Computed values

compound  symmetry  method  hole mass (harmonic mean over directions) [m_e]
PbCdSeTe  P3m1, trigonal  RPBE  0.576